Calculated properties

[PET-OMat-S (machine-learned potential)] γ′-AlCu3, +1% biaxial (010) strain at constant perpendicular cell length: E(ε) − E(0) = 2.199 meV per atom, mean in-plane normal stress in the tension-positive convention = 2.799 GPa
[PBEsol] Cu4Na2S3 (space group C2/m), -1.2% equibiaxial strain in (010): E(ε) − E(0) = 1.419 meV per atom, mean in-plane normal stress in the tension-positive convention = -1.242 GPa
[PET-OMAD-S (machine-learned potential)] SnSb2Te4, two-dimensional crystal, in-plane strain: +2.4%, biaxial: E(ε) − E(0) = 5.558 meV per atom, average in-plane stress σ_2D (+ tensile, − compressive) = 1.617 N/m
[GFN1-xTB (tight binding)] In6As5N (space group P31m), +1.2% equibiaxial strain in (0001): E(ε) − E(0) = 2.028 meV per atom, mean in-plane normal stress in the tension-positive convention = 1.063 GPa
[PBEsol] ZrPbO3 (space group Amm2), [010] axis strained uniaxially by -0.75%: E(ε) − E(0) = 0.501 meV per atom, axial stress under uniaxial loading (tensile positive) = -1.349 GPa
[PET-OMat-S (machine-learned potential)] ordered Sc0.6Al0.4N (space group Immm), strained +1.5% in shear between [100] and [001]: E(ε) − E(0) = 0.700 meV per atom, τ_shear = 1.450 GPa
[SevenNet-0 (machine-learned potential)] TiGd2N3 (space group Immm), -1% equibiaxial strain in (100): E(ε) − E(0) = 2.712 meV per atom, mean in-plane normal stress in the tension-positive convention = -3.300 GPa
[EAM (force field)] Co3Fe5 (space group Im-3m), +1.6% equibiaxial strain in (001): E(ε) − E(0) = 2.785 meV per atom, mean in-plane normal stress in the tension-positive convention = 2.477 GPa